First-principles data

Ru3GaC (ruthenium gallium carbide) (Pm-3m) (on the lattice of Co3GaC) was studied in PBEsol, where its K_0 equals 704 GPa.